* Ga1 Li2 Rh1 [F-43m]: r2SCAN meta-GGA C11 114 GPa, C12 78.3 GPa, C44 62.2 GPa
* Hf2 N1 Pd1 [Cmcm]: r2SCAN meta-GGA C44 67.8 GPa, C55 102 GPa, C66 48.0 GPa
* V4CuGaC2 [P-6m2]: r2SCAN meta-GGA C11 338 GPa, C12 120 GPa, C13 124 GPa, C33 311 GPa, C44 90.4 GPa
* Fe12 O13 [P1]: r2SCAN+U C24 12.8 GPa, C25 2.3 GPa, C26 -0.5 GPa, C34 -1.4 GPa, C35 7.0 GPa, C36 2.2 GPa
* Cr1 Ir3 [Pmmn]: r2SCAN meta-GGA C11 550 GPa, C12 164 GPa, C13 168 GPa, C22 568 GPa, C23 166 GPa, C33 564 GPa
* Mg1 Se7 Y4 [Cm]: r2SCAN+rVV10 C11 107 GPa, C12 38.7 GPa, C13 48.7 GPa, C22 136 GPa, C23 40.5 GPa, C33 110 GPa
* Y4Pt [I4/m]: r2SCAN meta-GGA C16 15.7 GPa
* Fe2SiS4 [Pnma]: r2SCAN meta-GGA C44 29.1 GPa, C55 30.9 GPa, C66 29.3 GPa
* Gd2 In1 [P6₃/mmc]: r2SCAN meta-GGA C11 91.3 GPa, C12 52.5 GPa, C13 23.8 GPa, C33 103 GPa, C44 27.2 GPa
* N1 O5 Sr2 Ta2 [P4/mmm]: r2SCAN meta-GGA C11 415 GPa, C12 102 GPa, C13 101 GPa, C33 418 GPa, C44 92.2 GPa, C66 84.7 GPa
* Ag2Nb4O7(SeO3)4 [P-1]: r2SCAN meta-GGA C11 124 GPa, C12 40.2 GPa, C13 41.0 GPa, C22 132 GPa, C23 28.7 GPa, C33 152 GPa
* Mo2 W1 [Fmmm]: r2SCAN meta-GGA C11 515 GPa, C12 175 GPa, C13 174 GPa, C22 467 GPa, C23 223 GPa, C33 465 GPa